Calculated properties

formula  symmetry  system  functional  remark  result
Fe2PtPd(110) surface  No. 123  7.6 Å film  DFT (r2SCAN)  doubtful: it includes the strain energy of another functional's geometry  surface energy per unit area 2.11 J/m^2
Sc3SnCN  No. 164  neutral V_Sc (next to 6 N), 36-atom cell, from the pure elements  vdW-DF-C09  doubtful: it includes the strain energy of another functional's geometry  defect formation energy 4.87 eV
Ag2GaAl6  No. 12  neutral N_i, 27-atom cell  hybrid DFT (HSE06)  -  density of states within about 0.4 eV of the Fermi energy 0.320 states/eV per atom
KBr2  No. 12  -  DFT (PBEsol)  -  smallest interatomic separation 2.540 Å
CaNiSiGe2  I4mm  (100) surface, 8.4 Å film  DFT (r2SCAN)  -  average nearest-neighbour interatomic distance 2.461 Å; slab thickness d between the centres of the outermost atoms 6.653 Å; smallest interatomic separation 2.240 Å
Cs2Sr2STe2  No. 12  -  DFT (PBEsol)  -  bulk modulus B 14 GPa
Ca6PdBi2  P-62m  -  DFT (r2SCAN)  -  atomic volume 31.1 Å³ per atom
HfTiCu  I4mm  -  PET-OMat-S (machine-learned potential)  -  E_f -0.13 eV atom⁻¹
HfS2  No. 166  free-standing 2D crystal, 1 layer  HSE12  -  conduction-band effective mass 0.42 m_0
MoPt3Cu2(101) surface  No. 123  8.0 Å film  hybrid DFT (HSE06)  -  vacuum work function 5.17 eV
Ga4Al3P4As3  Cm  Hg substituting for Al (site 3 of 3), 1 in 9  DFT (r2SCAN)  -  a 17.23 Å; cell parameter along the b axis 3.910 Å; lattice parameter c 9.670 Å; mean dopant-site bond length (CN = 4) 2.572 Å; volume change per atom 0.865 %
Sc4FeGa3(110) surface  No. 123  9.1 Å film  hybrid DFT (HSE06)  -  net spin moment 0.15 μB/atom
RbNa2NiO2(100) surface  No. 139  9.3 Å film  hybrid DFT (HSE06)  -  E_vac − E_VBM 3.10 eV
In3AlSb4  P3m1  (11-20) surface, 11.3 Å film  hybrid DFT (HSE06)  -  average nearest-neighbour interatomic distance 2.755 Å; slab thickness d between the centres of the outermost atoms 9.765 Å; smallest interatomic separation 2.625 Å
Rb2KAs(0001) surface  No. 194  10.7 Å film  DFT (LDA)  -  CBM depth below vacuum 2.15 eV
Ba2Pd4SnSb3  C222  Pt substituting for Pd (site 2 of 3), 1 in 12  DFT (PBEsol)  -  density of states within about 0.4 eV of the Fermi energy 0.516 states/eV per atom